compound	symmetry	case	theory	remark	result	experiment
monoclinic ZrO<sub>2</sub>	-	Zn<sub>i</sub> migration, path: the lowest for long-range travel within one plane, charge +2	HSE06	not checked against measurements	migration barrier 2.18 eV	-
first intermediate in the aqueous cleavage of the Ge-Ge bond of Ge(OH)3-GeH3 (a cluster model of germanium) by OH⁻	-	3 further explicit waters, etchant at 1 mol/L, associative path; at this point: adduct	ωB97M-V/SMD//B3LYP-D4	-	Ge-Ge Wiberg bond order (bond to the leaving group) 0.88; intrinsic atomic orbital charge on the central Ge 1.35 e; intrinsic atomic orbital charge on the leaving Ge 0.19 e	-
(11-21)-oriented VSi<sub>2</sub> surface	No. 180	outer planes as cut: VSi2/Si/VSi/VSi2 at depths of 0.0/1.4/1.5/1.8 Å	rev-vdW-DF2	not checked against measurements	work function 4.6 eV	VSi2 (P6222): work function 3.2 eV (298 K)
aqueous reaction Si(OH)<sub>3</sub>-OH + HF<sub>2</sub>⁻ (Si–O bond scission)	-	no further explicit waters, etchant at 1 mol/L, associative path	PBE0-D3(BJ)/SMD//B3LYP-D4	this method missed its lab check; with so few waters the separated reactants lie too high, so the etchant seems too reactive	Gibbs energy barrier at 25 °C (largest rise from the reactants or any minimum reached first) 44.7 kJ/mol; log10 of the Eyring rate per bond in s⁻¹ (25 °C, 1 mol/L of etchant) 5.0	-